First-principles data

transition-state theory on ωB97M-V//r2SCAN+rVV10 gives the etch step (*NH)3SiF + HF(g) → (*NH)2SiF2 + *NH2 (HF breaking the Si-N back bond; NH in place of three of the site's O neighbours) on hydroxylated α-cristobalite SiO2(101) with 4.9 single silanols per nm² (1.63 nm² supercell) (remark: r2SCAN+rVV10 missed its lab check on barriers) a log10 of the rate of passing over the activation barrier in s⁻¹ per available site, gas reactant at 1 Torr, 25 °C of -7.2, a log10 of the rate of passing over the activation barrier in s⁻¹ per available site, gas reactant at 1 Torr, 250 °C of -3.2, a log10 of the rate of passing over the activation barrier in s⁻¹ per available site, gas reactant at 1 Torr, 600 °C of -1.1, a log10 of the surface reaction rate constant in s⁻¹ at 25 °C, from the adsorbed state of -7.0, a log10 of the surface reaction rate constant in s⁻¹ at 250 °C, from the adsorbed state of 1.1 and a log10 of the surface reaction rate constant in s⁻¹ at 600 °C, from the adsorbed state of 5.3.

transition-state theory on rev-vdW-DF2//r2SCAN+rVV10 gives the reaction AsH3(g) → AsH2* + H* (dissociative adsorption) at the two atoms of one dimer (bare Ge and bare Ge) on clean Si(001)-2×1 with its top two layers of Ge (2.36 nm² supercell) (remark: r2SCAN+rVV10 missed its lab check on barriers) a log10 of the gas-surface reaction rate in s⁻¹ per free site at a reactant gas pressure of 1 Torr and 400 °C of 0.9, a log10 of the gas-surface reaction rate in s⁻¹ per free site at a reactant gas pressure of 1 Torr and 600 °C of 1.3, a log10 of the gas-surface reaction rate in s⁻¹ per free site at a reactant gas pressure of 1 Torr and 800 °C of 1.6, a log10 of the gas-surface reaction rate in s⁻¹ per free site at a reactant gas pressure of 1 Torr and 1000 °C of 1.8, a log10 of the surface reaction rate constant in s⁻¹, starting from the adsorbed state, at 400 °C of 6.9 and a log10 of the surface reaction rate constant in s⁻¹, starting from the adsorbed state, at 600 °C of 8.2.